Simulation summary

When FeNi3 (No. 139) is calculated with r²SCAN, the near-Fermi-level density of states (DOS, window half-width ≈ 0.4 eV) is 0.759 states/eV per atom, the near-EF spin polarization is -62.15 %, the maximum zone-centre phonon frequency ω_max of the modelled cell is 287.6 cm^-1 and the highest spin moment of any atom is 3.135 μB. Experimentally, Fe0.25Ni0.75 (Pm-3m) has an ordered moment of 3.1 μB (single crystal, for Fe, 300 K, atomically ordered, neutron scattering).